DFT results

C2 adsorbed on Si-terminated CoSi2(111) by optB88-vdW//rev-vdW-DF2 (remark: the same calculation in rev-vdW-DF2 missed its lab check) -> formation energy (against CH4(g) and H2(g)) 4.05 eV
CN on Rh(111) by rev-vdW-DF2 (remark: this method missed its lab check) -> formation energy (against CH4(g), NH3(g) and H2(g)) 2.22 eV
NH on Ir(111) by r2SCAN+rVV10//rev-vdW-DF2 (remark: the same calculation in rev-vdW-DF2 missed its lab check) -> formation energy (against NH3(g) and H2(g)) -0.24 eV
Co(PF3)4 adsorbate on the Al/Co-terminated CoAl(110) facet by optB88-vdW//rev-vdW-DF2 (remark: the same calculation in rev-vdW-DF2 missed its lab check) -> formation energy (against Co(s), HF(g), PH3(g) and H2(g)) -9.83 eV
O vacancy near the interface of the (001) face of monoclinic HfO2 on amorphous SiO2, 1.9 Å into the amorphous SiO2 from interface 2, at a site bonded to 2 Si, Fermi level at the VBM of monoclinic HfO2, against O2 molecules by DFT-r2SCAN (remark: one site in one model; a nearby site is lower; a lower state of another sort isn't counted; not checked against measurements) -> formation energy (charge +2) 1.90 eV
two H sitting in one O vacancy of amorphous In-Zn oxide having In:Zn = 1:2, averaged across sites, E_F at the CBM, relative to half the O2 and half the H2 energies by DFT-HSE06 (remark: a learned potential made the glass; not checked against measurements) -> formation energy (charge +2) 1.89 eV, formation energy (charge 0) 3.42 eV
Mo(HBr)(NH2) on Mo/N-terminated β-Mo2N(001) by optB88-vdW//rev-vdW-DF2 (remark: the same calculation in rev-vdW-DF2 missed its lab check) -> formation energy (against Mo(s), HBr(g), NH3(g) and H2(g)) -0.33 eV
a-InGaZnO (In:Ga:Zn = 1:1:2) with one O atom replaced by Cl, O site with nearest neighbors before doping at 1.94 and 2.00 Å (Zn), 2.12 Å (In) and 2.14 Å (Ga), E_C − E_F = 0, energies referred to ½Cl2 and ½O2 by DD-PBE0 (remark: a learned potential made the glass; not checked against measurements; one site in one model) -> formation energy (charge +1) 2.45 eV
Ni(tmeda)Cl adsorbed on Si-terminated NiSi2(111), tmeda: tetramethylethylenediamine by optB88-vdW//rev-vdW-DF2 (remark: the same calculation in rev-vdW-DF2 missed its lab check) -> formation energy (against Ni(s), CH4(g), NH3(g), HCl(g) and H2(g)) 2.81 eV
CH2C adsorbed on Si-terminated tetragonal WSi2(112) by r2SCAN+rVV10//rev-vdW-DF2 (remark: the same calculation in rev-vdW-DF2 missed its lab check; the surface itself rearranges) -> formation energy (against CH4(g) and H2(g)) 2.27 eV
interstitial O in a non-crystalline In-Ga-Zn mixed oxide (In:Ga:Zn = 2:1:3 by moles of metal), at a site where it rests at charge 0 as a peroxide ion, with O bonded to Zn at 1.99 Å, Zn at 2.01 Å, Zn at 2.41 Å, and O bonded to Zn at 2.05 Å, Zn at 2.18 Å, In at 2.27 Å, Fermi level at the conduction band minimum, against ½O2 by DFT-r2SCAN (remark: a learned potential made the glass; not checked against measurements, and a related check on crystals missed; one site in one model; includes a lasting rearrangement of the glass) -> formation energy (charge 0) 0.71 eV, formation energy (charge -2) -0.06 eV
Mo(cyclo[C(CHCH3)CHCHCHCHCH]) adsorbed on Mo(111) by rev-vdW-DF2 (remark: this method missed its lab check) -> formation energy (against Mo(s), CH4(g) and H2(g)) 5.47 eV
H interstitial defect in a low-density amorphous InGaZnO4 network (5.53 g cm⁻³), site average, E_F at the conduction-band edge, referenced to ½H2 by DD-PBE0 (remark: a learned potential made the glass; not checked against measurements) -> formation energy (charge +1) -0.13 eV, formation energy (charge -1, counting only the hydride at -1) 0.36 eV
W(cyclo[CCHCHCHCH])Cp adsorbed on W(110) by RPBE//rev-vdW-DF2 (remark: the same calculation in rev-vdW-DF2 missed its lab check) -> formation energy (against W(s), CH4(g) and H2(g)) 11.37 eV
AlI4 adspecies on the Al termination of Al3Ta(110) by rev-vdW-DF2 (remark: this method missed its lab check; a bond is so stretched that an adsorbate may be little more than its pieces; some starts fell apart, so it may be short-lived) -> formation energy (against Al(s), HI(g) and H2(g)) -6.45 eV
interstitial F in a non-crystalline In-Ga-Zn mixed oxide (In:Ga:Zn = 1:3:2 by moles of metal), fluoride site in the -1 state, F–cation distances 2.07 Å (Zn), 2.11 Å (Zn), 2.16 Å (In), E_F at the CB edge, w.r.t. ½F2 by HISS (remark: a learned potential made the glass; not checked against measurements; one site in one model) -> formation energy (charge -1) -3.98 eV